First-principles data

magnesium aluminum oxide spinel was studied in r2SCAN, where its maximum directional lattice thermal conductivity at 300 K from the Boltzmann transport equation with r2SCAN equals 35.76 W m⁻¹ K⁻¹. Within r2SCAN+rVV10, indium monotelluride (InTe) (R3m) is found to have a shear modulus of 13 GPa and a Young's modulus of 34 GPa. The (101) surface of KGeNbO5 (P21/c) was studied in r2SCAN, where its surface energy per unit area equals 0.8 J/m². Within r2SCAN, Pb5Te (Imm2) is found to have a crystal density of 9.93 g/cc, an E_coh of 2.72 eV per atom and a DOS at the Fermi level of 0.471 per eV per atom. Cs3AsTe3 (P2_1/m) was studied in r2SCAN+rVV10, where its compression modulus equals 12 GPa. B3ON2F (P2_12_12_1) was studied in r2SCAN+rVV10, where its magnetic moment per atom equals 0.0 μB/atom. Within r2SCAN, AlCrB2O6 (R-3) is found to have a volume of 8 Å³/atom. Be3MgTe4 (Pmn2_1) was studied in HSEsol, where its volume equals 24 Å³/atom. TaNa2N2 (R-3m) was studied in r2SCAN+rVV10, where its shear modulus equals 35 GPa and its Young's modulus equals 92 GPa. Within HSE06, AlSiSe (R-3m) is found to have a calculated bandgap energy of 1.8 eV. Al4Be (I4/m) was studied in a learned potential, in random cells that it relaxed and DFT didn't, where its MLFF-predicted energy of ordering for MLFF-relaxed structures not relaxed in DFT equals -2 meV/atom. Ge3Te2Se (P3m1) was studied in r2SCAN+rVV10, where its crystal density equals 5.95 g/cc, its E_hull (compound itself excluded from the hull) equals 45 meV/atom and its E_coh equals 3.40 eV per atom. Within r2SCAN+U, at 300 K with vibrations, Ti4FeMgO10 (Amm2) is found to have an atomic volume at 300 K with phonon contributions (r2SCAN+U) of 11.63 Å³/atom. Bi2GaAsTe6 (R3) (temperature: 900, bands: hse06, carriers: holes, doping: 19) was studied in strained cells' levels (r2SCAN, without spin-orbit coupling), where its deformation potential E_def of the valence band equals 2.8 eV. Within rev-vdW-DF2, nitrogen(III) fluoride (NF3) (R3m) is found to have a volume of 16 Å³/atom. Zr2N (P4_2/mnm) was studied in PBEsol, where its shear modulus equals 83 GPa and its Young's modulus equals 218 GPa. Na3Sc4NbO6N2 (R-3m) was studied in r2SCAN+rVV10, where its crystal density equals 4.27 g/cc, its E_hull (compound itself excluded from the hull) equals 40 meV/atom, its E_coh equals 6.18 eV per atom and its DOS at the Fermi level equals 0.08 per eV per atom. Sr2Nd4Y2Bi4O6Te (I4mm) was studied in r2SCAN, where its reflectance contrast between polarisations at 633 nm equals 29 points and its redness minus yellowness (a* − b*) equals 44. Within the Bethe-Salpeter equation (on r2SCAN's bands), Mg2NaKH2F4 (Immm) is found to have a Bethe-Salpeter binding energy Eb of the first singlet exciton of 1.239 eV, an energy of the first bright exciton relative to the lowest singlet exciton of 118 meV, an E(first non-dark singlet) − E(S1) of 118 meV, a total oscillator strength of the lowest bright exciton of 3.45 per nm³, an oscillator strength of the first bright exciton along its strongest polarization direction of 10.3 per nm³ and a ΔEST of 713.8 meV. Within r2SCAN, the Ir2TaYSb2(102) surface (I-42d) is found to have a vacuum work function of 4.0 eV. NF7C (R3m) was studied in HSE06+D3, where its magnetic moment per atom equals 0.0 μB/atom. In2Ag2Te3Se (C2) (temperature: 900, bands: hse06, carriers: holes, doping: 19) was studied in AMSET without the carriers' screening of phonons (r2SCAN's bands fitted to HSE06's, with spin-orbit coupling), where its p-type Seebeck coefficient S (10¹⁹ cm⁻³, 900 K, AMSET) equals 429 μV/K. Within r2SCAN, CoZn2O3 (Imm2) is found to have a volume of 12 Å³/atom. Within r2SCAN, Sc2NS (P6_3/mmc) is found to have a volume of 14 Å³/atom. Within HSE06, YSF (P63/mmc) is found to have a calculated bandgap energy of 3.6 eV. MgSc3B8 (P6/mmm) was studied in r2SCAN, where its crystal density equals 3.42 g/cc, its E_hull (compound itself excluded from the hull) equals 8 meV/atom, its E_coh equals 5.99 eV per atom and its DOS at the Fermi level equals 0.32 per eV per atom. Within r2SCAN+rVV10, the (11-2) surface of SrPtH3 (C2/c) is found to have a surface energy per unit area of 0.7 J/m². ScTiB2O6 (P-1) was studied in HSE06, where its maximum local moment m_max equals 0.74 μ_B, its magnetization equals 0.00 T and its lowest energy among non-FM spin configurations, referenced to FM equals -1 meV per magnetic atom. the AgPt5P(111) surface (P4/mmm) was studied in r2SCAN+rVV10, where its surface energy per unit area equals 1.8 J/m². Within r2SCAN+rVV10, In2Se2S (P6_1) is found to have a pressure dependence of the mean index of refraction d⟨n⟩/dP of 43.47 10⁻³ per GPa, a maximum stress-optic coefficient of 21.26 per TPa, a maximum acousto-optic figure of merit M2 for longitudinal waves of 79.70 10⁻¹⁵ s³/kg and a maximum n⁷p²/(ρv) for Brillouin scattering of 1729.8 10⁻⁹ m² s/kg. Within r2SCAN+rVV10, Bi4BaRb3O12 (P4/mmm) is found to have a shear modulus of 83 GPa and a Young's modulus of 203 GPa. SnZnLi2S4 (I-4) was studied in r2SCAN+rVV10, where its ΔHf equals -1.0 eV per atom.